Computed values

| compound | symmetry | system | functional | remark | result |
|---|---|---|---|---|---|
| AsInS4 | I-4 | - | r²SCAN | - | hole effective mass mh* harmonically averaged over directions 0.972 m_0; GH 11.06 GPa; Hill-averaged Young's modulus 27.85 GPa; single-crystal elastic constant C11 32.27 GPa; single-crystal elastic constant C12 4.43 GPa |
| ordered MoTe1.75Se0.25 | Cm | -3.6% biaxial strain in the (100) plane | r²SCAN+rVV10 | doubtful: two programs disagree under rev-vdW-DF2 | hole effective mass mh* harmonically averaged over directions 0.896 m_0; strain energy Es 35.78 meV atom⁻¹ |
| CsKP2Zn2 | P-3m1 | - | PBEsol | - | hole effective mass mh* harmonically averaged over directions 0.189 m_0; GH 27.50 GPa; Hill-averaged Young's modulus 67.02 GPa; single-crystal elastic constant C11 111.1 GPa; single-crystal elastic constant C12 31.42 GPa |
| C6H5NO3 | P2_1/m | at 1 GPa | rev-vdW-DF2 | - | hole effective mass mh* harmonically averaged over directions 2.491 m_0 |
| CaGe4O9 | C2 | +1% biaxial strain in the (010) plane | TPSS | doubtful | hole effective mass mh* harmonically averaged over directions 7.006 m_0 |
| AlIn3N5Y | R3m | - | r²SCAN | - | hole effective mass mh* harmonically averaged over directions 0.485 m_0; GH 32.01 GPa; Hill-averaged Young's modulus 89.27 GPa; single-crystal elastic constant C11 215.4 GPa; single-crystal elastic constant C12 104.8 GPa |
| C4F2O2Tl | P-1 | +1.5% uniaxial strain along [010], other dimensions held | r²SCAN | doubtful | hole effective mass mh* harmonically averaged over directions 2.877 m_0 |
| Ag4Al2GaInS8 | Amm2 | - | r²SCAN | doubtful | hole effective mass mh* harmonically averaged over directions 1.032 m_0 |